First-principles data

We ran r²SCAN+rVV10 on yttrium scandium zirconium antimonide (Y₂ScZrSb₂) (space group Immm) and found that its Sb 5s PDOS per atom integrated over occupied states is 1.5, its occupied Sb 5s band centre relative to E_F is -9.97 eV, its Sb 5p PDOS per atom integrated over occupied states is 3.8 and its occupied Sb 5p band centre relative to E_F is -3.25 eV.

When KYbB₄H₁₆ (space group C2/c) is calculated with r²SCAN, the K 3p PDOS per atom integrated over occupied states is 6.0, the occupied K 3p band center relative to the valence band maximum is -11.40 eV, the Yb 5d PDOS per atom integrated over occupied states is 1.8, the occupied Yb 5d band center relative to the valence band maximum is -2.58 eV, the Yb 4f PDOS per atom integrated over occupied states is 13.1 and the occupied Yb 4f band center relative to the valence band maximum is -1.30 eV.